First-principles data

Within r²SCAN, Ba3Al10TiO20 (space group C2/m) is found to have a G of 71 GPa and an elastic modulus (E) of 181 GPa. The (33$\bar{1}$) facet of Mg$_3$STe$_2$ (space group Cc) was studied in r2SCAN+rVV10, where its surface energy γ equals 0.54 J m-2. Within HSE06, Ga$_4$HgSb$_4$Te (space group R3m) is found to have a net magnetization of 0.00 μ_B/atom. AlFe$_{14}$V (space group Cmmm) was studied in r²SCAN, where its calculated VBM–CBM gap equals 0.00 eV. Ba$_3$Fe$_2$O$_9$W (space group P6$_3$mc) was studied in r2SCAN+U, where its ρ$_{calc}$ equals 6.90 g/cm³ and its energy relative to competing phases equals -16 meV/atom. Within r²SCAN, AuCa$_2$Cd$_5$ (space group Amm2) (non-spin-polarized) is found to have a ΔH$_f$ of -0.38 eV per atom. Within r2SCAN+rVV10, Ho4GaSe3 (space group Pm-3m) (remark: 4f levels left out) is found to have a calculated VBM–CBM gap of 0.00 eV. Within HSE06, Ga$_2$GeS (space group I$\bar{4}$2d) is found to have a calculated minimum direct band gap of 1.65 eV and a calculated E$_{gap}$ with SO coupling of 1.62 eV. Within r²SCAN, C$_2$LuNb (space group R$\bar{3}$m) is found to have a net magnetization of 0.00 μ_B/atom. inverse spinel Zn2SnO4 (space group Imma) was studied in r²SCAN, where its V/N equals 11.6 Å³/atom. Within Boltzmann equation in r2SCAN, xenotime-type lutetium arsenate is found to have an off-diagonal share of the lattice thermal conductivity at room temperature from r2SCAN Boltzmann transport of 3.00 %, a lattice thermal conductivity anisotropy ratio κ$_{max}$/κ$_{min}$ at room temperature (BTE, r2SCAN) of 1.27, a minimum over directions of the r2SCAN lattice thermal conductivity (LTC) at room temperature of 9.76 W/(m K), a mean relative spectral width of the phonon modes at room temperature from Boltzmann transport theory at the r²SCAN level of 1.40 % and an average lattice thermal conductivity at room temperature from the Boltzmann transport equation with r2SCAN of 10.65 W/(m K). Al$_2$Bi$_6$Ca$_5$ (space group Pbam) was studied in r²SCAN, where its ρ$_{calc}$ equals 6.20 g/cm³, its energy relative to competing phases equals -4 meV/atom, its cohesive energy (E$_{coh}$) equals 3.16 eV per atom and its Fermi-level density of states equals 0.18 per eV per atom. Within r2SCAN+U, CoF$_6$LiNi (space group P4$_2$nm) is found to have a net magnetization of 0.00 μ_B/atom. Within r²SCAN, Cu$_3$PtSr$_4$ (space group Pmm2) is found to have a photon-energy span of the hyperbolic band of 0.00 eV, a C* (CIE L*C*h) of 11, a lightness L* of 78, a CIE a* of -1, a CIELAB b* of 11 and a lowest principal plasma energy of 2.37 eV. The (11$\bar{2}$) facet of Cu$_2$FeNa$_3$O$_6$ (space group C2/m) was studied in r2SCAN+U, where its surface energy γ equals 0.72 J m-2. Within r²SCAN, the (112) facet of AlPd$_6$V (space group P4/mmm) is found to have an electron work function of 4.72 eV.